r2SCAN+rVV10 predicts that an In atom (bonded to 2 C, and to O of the surface) of intact adsorbed InMe3 on clean amorphous Al₂O₃ surface (adsorption density 0.90 nm⁻²) (remark: one small patch, and a learned potential made the glass; partly dissociated, with a bond stretched by over 18%; at best metastable, as a reacted form is lower) has an interatomic distance between bonded In and C atoms of 2.13 Å, an In(adsorbate)-O(surface) bond distance of 2.19 Å and a height relative to the topmost heavy atom of the surface before adsorption of 1.6 Å.